DFT results

[r2SCAN+U] PdNiPbO4 [Imma]: volume = 13.0 Å³/atom